Within ωB97M-V/C-PCM//B3LYP-D4, the breaking of the Si-O bond in a cluster model of SiO2, Si(OH)3-OSi(OH)2F, on reaction with H3PO4 in the aqueous phase (explicit solvation by 3 further H2O, 1 mol dm⁻³ etchant, by an associative mechanism) (remark: this method missed its lab check; the change with temperature is unreliable) is found to have a log₁₀(k_TST/s⁻¹) per bond (80 °C, [etchant] = 1 M) of -0.1 and a log₁₀(k_TST/s⁻¹) per bond (160 °C, [etchant] = 1 M) of 0.0.

Within DLPNO-CCSD(T)/CBS//B3LYP-D4 plus ωB97M-V/SMD solvation, the cleavage of the Si–Si bond in the Si cluster model SiH(SiH3)2-SiH3 by aqueous OH⁻ (no additional explicit waters, 1 M etchant, associative pathway) (remark: this method missed its lab check; the change with temperature is unreliable; with so few waters the barrier may be far off) is found to have a log₁₀(k_TST/s⁻¹) per bond (80 °C, [etchant] = 1 M) of 6.9.